Computed values

Task: estimate the PBE+D4 result for orthorhombic Al3Mg in Cmmm (-3% biaxial strain in the (001) plane) (remark: doubtful).
Answer: energy relative to the unstrained cell 13.92 meV/atom